First-principles data

When AgCu₂SnSe₄ in I-42m is calculated with DFT (r2SCAN), the N(E_F) with SOC is 0.58 per eV per atom. When BaNiPtIn₂ in P4/nmm is calculated with DFT (r2SCAN), the width of the photon-energy range with hyperbolic dispersion is 0.00 eV and the average interband ε₂ between 800 and 2500 nm is 33. We ran DFT (r2SCAN) on Mg₇Ga₃ in C2/m and found that its average QTAIM atomic volume of Mg is 8.9 Å³ and its average QTAIM atomic volume of Ga is 45.8 Å³. We ran DFT (r2SCAN) on CaPtGa₂Al in Imm2 and found that its ε_2^inter(0.5 eV) is 27, its ε_2^inter(0.75 eV) is 28, its ε_2^inter(1 eV) is 29, its ε_2^inter(1.25 eV) is 27, its ε_2^inter(1.5 eV) is 25 and its ε_2^inter(2 eV) is 20. When C₈H₆CaO₅ in P2₁/c is calculated with r²SCAN+rVV10, the electron effective mass m_e* at 3° from a is 6.6 m0 and the electron m* (∥ b) is 8.4 m0. When TlBa₃RhO₆ in R-3c is calculated with hybrid DFT (HSE06), the theoretical energy band gap is 2.00 eV. When SrGaGeH in P3m1 is calculated with DFT (r2SCAN), the per-atom electron population of the occupied Ge(4p) states is 3.4, the germanium 4p band centre (filled states only, valence band top at zero) is -2.06 eV, the per-atom electron population of the occupied H(1s) states is 1.3 and the hydrogen 1s band centre (filled states only, valence band top at zero) is -4.80 eV. When K₂CuF₈ in C2/m is calculated with DFT (r2SCAN), the EFG V_zz (K) is 1.90 ×10²¹ V/m², the EFG asymmetry parameter η at the K site is 0.64, the magnitude of C_Q(K) is 2.77 MHz, the K NQR frequency ν_NQR (highest line) is 1.48 MHz, the EFG V_zz (Cu) is -12.4 ×10²¹ V/m² and the EFG asymmetry parameter η at the Cu site is 0.01. When Li3GaAl2O6 in C2/m is calculated with hybrid DFT (HSE06), the theoretical minimum vertical gap between the valence and conduction bands is 7.47 eV and the theoretical E_g^SOC is 7.19 eV. We ran r²SCAN+rVV10 on B2O3 in R-3c and found that its energy separation between the two highest valence bands is 0.00 eV. When Ba₂AlRuO₆ in R-3m is calculated with DFT (r2SCAN), the electron eff. mass (ab plane) is 2.1 m0 and the m_e*[001] is 13 m0. When Ba₂ZnNbO₆ in Fm-3m is calculated with DFT (r2SCAN), the CIE L* is 26, the CIE 1976 a* coordinate is -9, the CIELAB b* is -17 and the colour coordinate C* (CIELAB) is 20. We ran r²SCAN+rVV10 on AgAuBr3 in P-1 and found that its formation energy from the elements is -0.21 eV/atom. When Ti₂NiPt₂CuZn₂ in P-4m2 is calculated with DFT (r2SCAN), the nearest-neighbour Ti–Ni distance is 2.61 Å, the nearest-neighbour Ti–Pt distance is 2.61 Å, the nearest-neighbour Cu–Zn distance is 2.62 Å and the nearest-neighbour Pt–Zn distance is 2.62 Å. When Na₃B₂₀ in Cmmm is calculated with DFT (r2SCAN), the unscreened intraband plasma energy is 3.02 eV, the minimum unscreened plasma energy over polarizations is 2.15 eV, the lowest plasmon energy is 1.70 eV, the width Δ(ħω) of the transparency band above the plasmon is 1.51 eV, the fraction of incident sunlight absorbed by an opaque specimen is 70 % and the luminous transmittance of a 10 nm thick film is 91 %. When Ti₂Nb₂Rh in I4/mmm is calculated with DFT (r2SCAN), the CIE L* is 83, the CIE 1976 a* coordinate is 0.00, the CIELAB b* is 7 and the colour coordinate C* (CIELAB) is 7.